Computed values

Formula  Space group  System  Method  Remark  Result  experimental value
β-Ga2O3  C2/m  Be on Ga's site next to a vacancy of O, on the Ga site with 4 O neighbours at a mean 1.84 Å and the O site with 3 Ga neighbours at a mean 1.91 Å, net spin 1 μB at charge 0 and 0 μB at charge -1, in a metastable form at charge -1  r2SCAN meta-GGA  one charge is never the lowest (negative U); this method missed its lab check  acceptor ionization energy (0/−) 2.92 eV; (0/−) defect level below the bottom of the conduction band 0.10 eV  -
ordered AlSb0.125As0.875  #216  gold dopant on an aluminum site (AuAl), an ordered alloy, on the 16e site with 3 As + 1 Sb neighbours at a mean 2.49 Å  r²SCAN with HSE06 band edges  spin-orbit coupling matters here, and is left out; less sure for a partly filled d or f shell  acceptor ionization energy (0/−) 0.69 eV; (0/−) defect level below the bottom of the conduction band 0.96 eV  -
GaAl3P4  P-43m  interstitial W, an ordered alloy  DD-RSH-CAM  a lower state may be missing; spin-orbit coupling matters here, and is left out; less sure for a partly filled d or f shell; a charge may not be stable; this method missed its lab check  (3+/2+) defect level above the top of the valence band 0.26 eV; (3+/2+) defect level below the bottom of the conduction band 2.20 eV  -
NH3-for-Se substitution in a suspended 2H-WSe2 monolayer  -  -  r²SCAN+rVV10  the same atoms are lower as another defect; such values missed their lab check  (+/0) defect level above the top of the valence band 0.37 eV; donor ionization energy (+/0) 1.33 eV; (+1/0) charge transition level relative to the vacuum level -4.97 eV; acceptor ionization energy (0/−) 1.70 eV; (0/−) defect level below the bottom of the conduction band 0.00 eV; (0/-1) charge transition level relative to the vacuum level -3.65 eV  -
rhombohedral lanthanum aluminate  -  calcium-calcium pair (CaLa–CaLa), in its lowest form at each charge  DD-r²SCAN  not checked against measurements  acceptor ionization energy (0/−) 0.98 eV  -
orthorhombic germanium selenide  -  platinum dopant on a germanium site (PtGe)  HSE06 hybrid DFT  spin-orbit coupling matters here, and is left out; less sure for a partly filled d or f shell  (0/2−) defect level above the top of the valence band 0.87 eV; (0/2−) defect level below the bottom of the conduction band 0.50 eV  -
zinc-blende ZnS  F-43m  Cr on Zn's site, in its lowest form at each charge  HSE06 hybrid DFT  not checked against measurements  (+/0) defect level above the top of the valence band 0.85 eV; pressure dependence of the (+1/0) level above E_V, d(E_T − E_V)/dP 2 meV/GPa; pressure coefficient of the energy separation from the (+1/0) level up to the CBM 61 meV/GPa  ZnS (phase not stated): defect level above the valence band = 1 eV (for Cr, single donor (0/+))
cubic yttrium oxide  -  copper dopant on an yttrium site (CuY), on the Y site with 6 O neighbours at a mean 2.28 Å, net spin 1 μB at charge -1 and 0 μB at charge -2  HISS  it has rearranged away from the named sites; this method missed its lab check  (−/2−) defect level above the top of the valence band 4.10 eV; (−/2−) defect level below the bottom of the conduction band 2.32 eV  -
interstitial Rh in Si-rich a-SiN:H (13 at.% H)  -  mean over cells' lowest sites  PBEsol on r²SCAN geometries  not checked against measurements; the glass is a bond-switching model  (+/−) defect level above the top of the valence band 0.84 eV  -
ordered Ga0.5Al0.5Sb  #115  ruthenium dopant on a gallium site (RuGa), an ordered alloy  HSE06 hybrid DFT  spin-orbit coupling matters here, and is left out; less sure for a partly filled d or f shell  (+/0) defect level above the top of the valence band 0.40 eV; donor ionization energy (+/0) 0.69 eV; acceptor ionization energy (0/−) 0.73 eV; (0/−) defect level below the bottom of the conduction band 0.36 eV  -
Sb adatom on a freestanding 2H-MoS2 monolayer  -  -  dielectric-dependent range-separated hybrid r²SCAN  a charge is only barely stable; such values missed their lab check  acceptor ionization energy (0/−) 2.61 eV; (0/−) defect level below the bottom of the conduction band 0.14 eV; (0/-1) charge transition level relative to the vacuum level -4.05 eV  -
ZrSiO4 (zirconium silicate)  #141  phosphorus dopant on a silicon site (PSi), net spin 1 μB at charge -2 and 0 μB at charge -3, in a metastable form at charge -3  HISS  one charge is never the lowest (negative U); this method missed its lab check  (2−/3−) defect level above the top of the valence band 6.99 eV; (2−/3−) defect level below the bottom of the conduction band 0.43 eV  -
orthorhombic antimony selenide  -  strontium dopant on an antimony site (SrSb), on the 4c site with 6 Se neighbours at a mean 2.95 Å  r²SCAN+rVV10 with HSE06 band edges  this method missed its lab check  (+/−) defect level above the top of the valence band 0.29 eV; (+/−) defect level below the bottom of the conduction band 1.12 eV  -
corundum (alumina)  -  nitrogen-silicon pair (NO–SiAl), in its lowest form at each charge  DD-r²SCAN  not checked against measurements  (+/0) defect level above the top of the valence band 3.42 eV; pressure dependence of the (+1/0) level above E_V, d(E_T − E_V)/dP -3 meV/GPa; pressure coefficient of the energy separation from the (+1/0) level up to the CBM 54 meV/GPa  -
m-hafnium oxide  -  phosphorus dopant on an oxygen site (PO), on the 4e site with 3 Hf + 1 O neighbours at a mean 2.19 Å  DD-RSH-CAM  an unsure finite-size correction; this method missed its lab check  (7+/5+) defect level above the top of the valence band 2.79 eV; (7+/5+) defect level below the bottom of the conduction band 4.05 eV  -
zinc-blende GaSb  F-43m  Re on Ga's site  r²SCAN+rVV10 with HSE06 band edges  an unsure finite-size correction; spin-orbit coupling matters here, and is left out; less sure for a partly filled d or f shell; a charge may not be stable  acceptor ionization energy (0/−) 0.84 eV; (0/−) defect level below the bottom of the conduction band 0.04 eV  -